PBEsol run on GaN3ScY (Imm2, no. 44) finished: calculated electronic band gap = 0.86 eV
SevenNet-0 (machine-learned potential) run on Heusler Co2GaMn (Fm-3m, no. 225), (110) surface, 8.0 Å film finished: surface energy per unit area = 1.75 J m⁻²